Calculated properties

r2SCAN meta-GGA gives NbV3O8 (space group Pm) a theoretical density of 4.522 g/cm^3, an average nearest-neighbor distance of 1.885 Å, a lattice parameter a of 4.866 Å, a cell length b of 2.978 Å, a unit-cell edge length c of 9.471 Å and a β angle of the conventional unit cell of 90.48 °.
HSE06 hybrid DFT predicts that a film, in (0001) orientation, of Pd3Cu (~9 Å thick, outermost Cu replaced by Au) has a calculated Eg of 0.00 eV.
PET-MAD-S 1.6 (machine-learned potential) gives Al2MoO6 (0 0 1) (space group P42/mnm) (12.9 Å slab) a surface energy of 1.58 J m-2.
HISS gives Cd3SnSe4 (1 0 0) (space group I-42m) (12.5 Å slab) an IP of 5.96 eV.